DFT results

formula; system; method; remark; result
Al(CH3CH(CH2)CH3)2(Me-amd) adsorbed on Al-terminated NiAl(100); Me-amd: N,N'-dimethylacetamidinate; rev-vdW-DF2; some starts fell apart, so it may be short-lived; "Al-N bond length within the adsorbate 2.07 Å; longest C-N bond length within the adsorbate 1.55 Å"
Al(N(CH3)2)3 adsorbed on Al/Sc-terminated Al3Sc(111) precovered with 7.9 Br per nm²; periodic surface cell of 2.03 square nanometres; rev-vdW-DF2; -; "Al-N bond length within the adsorbate 1.79 Å; C-N bond length within the adsorbate 1.45 Å"